Simulation summary

| formula | space group | system | theory | remark | result |
|---|---|---|---|---|---|
| wurtzite AlN | P63mc | O on N's site next to S on N's site, charge +1, spin 1/2, about C1 symmetry, nucleus: N with 4 Al at 1.86 to 1.89 Å, 3.29 Å from the atom with the most spin | DD-PBE0 on HSE06 geometries | this charge is never the stable one | ¹⁴N Fermi contact hyperfine constant 29.5 MHz; nitrogen-14 anisotropic hyperfine parameter (A∥ − a)/2 2.68 MHz; e²Qq/h (¹⁴N) -0.21 MHz; atomic spin population (Voronoi partitioning) 0.065 electrons |
| wurtzite GaN | P63mc | Mo on Ga's site, charge +1, spin 1, about C3v symmetry, nucleus: N with 3 Ga at 1.98 Å and 1 Mo at 2.02 Å, 2.02 Å from the atom with the most spin | r²SCAN on HSE06 geometries | in a test radical the isotropic part was over 25% off the all-electron value | ¹⁴N Fermi contact hyperfine constant 0.02 MHz; nitrogen-14 anisotropic hyperfine parameter (A∥ − a)/2 -0.95 MHz |
| BN | F-43m | O on N's site next to Si on B's site, charge +1, spin 1/2, about Cs symmetry, nucleus: N with 3 B at 1.56 to 1.57 Å and 1 Si at 1.69 Å, 3.09 Å from the atom with the most spin, mean of 2 alike | r²SCAN on HSE06 geometries | this charge is never the stable one; in a test radical the isotropic part was over 25% off the all-electron value | ¹⁴N Fermi contact hyperfine constant 6.91 MHz; nitrogen-14 anisotropic hyperfine parameter (A∥ − a)/2 1.10 MHz |